First-principles data

## CLYC (Cs2LiYCl6) [#123], ordered P4/mmm structure with 33% unlike-atom pairs
PET-MAD-S 1.6 (machine-learned potential) results
energy difference ΔE with respect to the Fm-3m ordered configuration: 82.50 meV atom⁻¹

## O6Pb2SbSc [#123], ordered P4/mmm structure with 67% unlike-atom pairs
DFT (PBE) results
energy difference ΔE with respect to the Fm-3m ordered configuration: 38.69 meV atom⁻¹